Simulation summary

- amorphous InGaZnO4 of low density (4.75 g/cm³), O atom (bonded to 1 In, 1 Ga and 1 Zn; 3.71 Å from the defect) at an O vacancy holding one H (charge -1; as H on metal; the missing O was bonded to 2 In, 1 Ga and 1 Zn; nearest metals Zn at 2.1 Å, Ga at 2.2 Å, In at 2.6 Å, Ga at 3.2 Å and In at 3.2 Å): HSE06 on r2SCAN geometries (remark: such values missed their lab check; a learned potential made the glass; it may ionize in a larger cell; metals trap two of the electrons, and in HSE06 such forms are almost never as stable as charge +1; includes a lasting rearrangement of the glass) quadrupole coupling C_Q of ¹⁷O 5.03 MHz